Computed values

r²SCAN gives hexagonal ZrAu5 (P-62m, no. 189) a field gradient Vzz (Zr) of 2.71 ×10²¹ V/m², a field gradient's asymmetry (Zr) of 0.00, a quadrupole coupling size (Zr) of 11.6 MHz and a highest NQR line (Zr) of 3.47 MHz. r²SCAN predicts that tetragonal TiCu4ZnAl2 (I4_1/amd, no. 141) has a field gradient Vzz (Al) of -2.08 ×10²¹ V/m², a field gradient's asymmetry (Al) of 0.83, a quadrupole coupling size (Al) of 7.37 MHz and a highest NQR line (Al) of 2.01 MHz. r2SCAN+U predicts that tetragonal NaPuF4 (P4/mmm, no. 123) has a field gradient Vzz (Na) of -0.17 ×10²¹ V/m², a field gradient's asymmetry (Na) of 0.96, a quadrupole coupling size (Na) of 0.428 MHz, a highest NQR line (Na) of 0.245 MHz, a field gradient Vzz (F) of 2.30 ×10²¹ V/m² and a field gradient's asymmetry (F) of 0.76. r²SCAN gives trigonal BiGaTeO6 (P-31c, no. 163) a field gradient Vzz (Bi) of -9.65 ×10²¹ V/m², a field gradient's asymmetry (Bi) of 0.00, a quadrupole coupling size (Bi) of 98.4 MHz, a highest NQR line (Bi) of 16.4 MHz, a field gradient Vzz (Ga) of 2.14 ×10²¹ V/m² and a field gradient's asymmetry (Ga) of 0.00.